DFT results

- 4H-SiC in P63mc, Te on the C site, 4H, C(k) site, neutral charge state, defect concentration 1×10²⁰ cm⁻³: r2SCAN + T-matrix and Boltzmann transport (remark: this method missed its lab check) mean inverse phonon lifetime at 2 THz from the defect mass difference alone 1.6 ns⁻¹, mean inverse phonon lifetime at 3 THz from the defect mass difference alone 14 ns⁻¹, mean inverse phonon lifetime at 4 THz from the defect mass difference alone 110 ns⁻¹, mean inverse phonon lifetime at 6 THz from the defect mass difference alone 280 ns⁻¹, mean inverse phonon lifetime at 8 THz from the defect mass difference alone 76 ns⁻¹, mean inverse phonon lifetime at 12 THz from the defect mass difference alone 77 ns⁻¹